Within DFT (PBE), a MgPb3(11-20) slab in P-6m2 (thickness t = 5.3 Å) is found to have an average nearest-neighbor distance of 3.179 Å, a film thickness measured between the outermost atomic centers of 3.242 Å and a minimum nearest-neighbour distance of 3.085 Å.
Within DFT (PBE), a Bi4ClO4P(0 1 0) slab in C2/m (thickness t = 7.8 Å) is found to have an average nearest-neighbor distance of 2.280 Å, a film thickness measured between the outermost atomic centers of 6.050 Å and a minimum nearest-neighbour distance of 2.087 Å.
Within DFT (PBE), a Ge2Si4VW2(0 1 0) slab in Fmmm (thickness t = 12.0 Å) is found to have an average nearest-neighbor distance of 2.574 Å, a film thickness measured between the outermost atomic centers of 11.08 Å and a minimum nearest-neighbour distance of 2.473 Å.
a Fe6Mn(1 0 0) slab in C2/m (thickness t = 13.1 Å) was studied in DFT (PBEsol), where its average nearest-neighbor distance equals 2.397 Å, its film thickness measured between the outermost atomic centers equals 12.25 Å and its minimum nearest-neighbour distance equals 2.346 Å.
A 2D slab of ordered Sb2Se1.5Te1.5 in Pm (layer number N = 1) was studied in PBE+D3(BJ), where its average nearest-neighbor distance equals 2.767 Å, its thickness between the outermost atoms equals 12.04 Å, its a equals 4.097 Å and its lattice constant b equals 11.38 Å.
The (100) surface of In2SeS in Pmn21 (4.1 Å film) was studied in DFT (PBE), where its average nearest-neighbor distance equals 2.556 Å, its film thickness measured between the outermost atomic centers equals 3.216 Å and its minimum nearest-neighbour distance equals 2.487 Å.
A (0 0 1)-oriented surface of iron pyrite (FeS2) (thickness t = 8.0 Å) was studied in DFT (PBEsol) (remark: doubtful), where its average nearest-neighbor distance equals 2.150 Å, its film thickness measured between the outermost atomic centers equals 6.519 Å and its minimum nearest-neighbour distance equals 2.111 Å.
a scandium monogermanide(0 1 0) slab in Cmcm (thickness t = 10.0 Å) was studied in DFT (PBEsol), where its average nearest-neighbor distance equals 2.705 Å, its film thickness measured between the outermost atomic centers equals 7.481 Å and its minimum nearest-neighbour distance equals 2.669 Å.
a FeNiS4(1 1 0) slab in P2/m (thickness t = 8.1 Å) was studied in DFT (LDA) (remark: doubtful), where its average nearest-neighbor distance equals 2.149 Å, its film thickness measured between the outermost atomic centers equals 6.423 Å and its minimum nearest-neighbour distance equals 2.084 Å.
a trigonal tellurium(10-11) slab in P3_121 (thickness t = 16.0 Å) was studied in DFT (PBEsol), where its average nearest-neighbor distance equals 2.904 Å, its film thickness measured between the outermost atomic centers equals 12.36 Å and its minimum nearest-neighbour distance equals 2.852 Å.
Within DFT (PBEsol), the (010) surface of Ta2O5 in Pmmn (13.0 Å film) (remark: doubtful: the cell's symmetry or starting geometry may have kept it from a lower structure) is found to have an average nearest-neighbor distance of 1.927 Å.
Within DFT (PBE), a rhombohedral germanium telluride(11-20) slab (thickness t = 12.7 Å) is found to have an average nearest-neighbor distance of 2.807 Å, a film thickness measured between the outermost atomic centers of 10.80 Å and a minimum nearest-neighbour distance of 2.786 Å.
The (100) surface of Al3P2As in Imm2 (3.9 Å film) was studied in DFT (PBEsol), where its average nearest-neighbor distance equals 2.319 Å, its film thickness measured between the outermost atomic centers equals 2.634 Å and its minimum nearest-neighbour distance equals 2.296 Å.
a magnesium silicon nitride(11-20) slab in P3m1 (thickness t = 6.2 Å) was studied in DFT (PBE), where its average nearest-neighbor distance equals 1.769 Å, its film thickness measured between the outermost atomic centers equals 5.204 Å and its minimum nearest-neighbour distance equals 1.636 Å.
Within DFT (PBE), a chromium monoboride(0 0 1) slab in Cmcm (thickness t = 7.3 Å) (remark: doubtful) is found to have an average nearest-neighbor distance of 1.940 Å, a film thickness measured between the outermost atomic centers of 5.829 Å and a minimum nearest-neighbour distance of 1.750 Å.
Within DFT (PBEsol), an α-iron(1 1 1) slab (thickness t = 8.9 Å) is found to have an average nearest-neighbor distance of 2.357 Å, a film thickness measured between the outermost atomic centers of 7.860 Å and a minimum nearest-neighbour distance of 2.318 Å.